Simulation summary

AgGePd2Si2Y3 (Amm2, No. 38) / OFR2 / DOS near EF (about ±0.2 eV) 0.546 states/eV per atom
Sr2In6Pb (P-3m1) / AM05 / DOS near EF (about ±0.2 eV) 0.462 states/eV per atom